Calculated properties

Formula, Space group, Case, Theory, Result
NbPtS4, C2/m, P = 1 GPa, PBE+D3(BJ), mean density of states in a window of roughly ±0.2 eV centred on EF 0.620 states/eV per atom
Ti3Fe5, Im-3m, -, PW91, mean density of states in a window of roughly ±0.2 eV centred on EF 0.631 states/eV per atom; spin polarization near the Fermi level 43.57 %; max. atomic spin moment ms 2.382 Bohr magnetons